a-InGaZnO4 obtained at a quenching rate of 3 K ps⁻¹, Ga atom (neighbours O at 1.82, 1.85 and 1.90 Å; nearest metal Ga at 3.11 Å; 1.86 Å from the defect) with the most spin in its sphere at an O vacancy (charge +1; the missing O was bonded to 1 Ga and 3 Zn; nearest metals Ga at 1.9 Å, Zn at 2.1 Å, Zn at 2.8 Å, Zn at 3.1 Å and Ga at 3.3 Å) by HSE06 on r²SCAN geometries (remark: a learned potential made the glass; it may ionize in a larger cell; this form is never the stable one in HSE06) → net s spin on the atom (in its PAW sphere) 0.117 electrons, net p spin on the atom (in its PAW sphere) 0.117 electrons, net d spin on the atom (in its PAW sphere) 0.004 electrons